Computed values

According to r²SCAN+rVV10, the etch step (*O)3Si(CH3) + HF(g) → (*O)2SiF(CH3) + *OH (HF breaking the Si-O back bond) on hydroxylated α-cristobalite SiO2(101) (4.9 OH/nm², single silanols) (periodic slab with a lateral area of 1.63 nm²) (remark: this method missed its lab check on barriers) has an activation barrier relative to the adsorbed reactants of 1.57 eV, a ΔE‡ measured from the separated reactants of 0.93 eV and a reverse activation barrier of 0.50 eV.
At the ωB97M-V//r²SCAN+rVV10 level, the etch step (*Si)GeH2Cl + HF(g) + H2O(g) → *SiH + GeH2ClF(g) + H2O(g) (HF breaking the last Ge-Si back bond, with H2O as the proton's relay) on Si(111) with every top Si atom bearing a single H (lateral cell area of 1.15 nm²) (remark: r2SCAN+rVV10 missed its lab check on barriers) shows an activation barrier relative to the adsorbed state of 1.99 eV, an energy of the TS referenced to the separated reactants of 1.24 eV and a transition-state energy relative to the adsorbed products of 1.81 eV.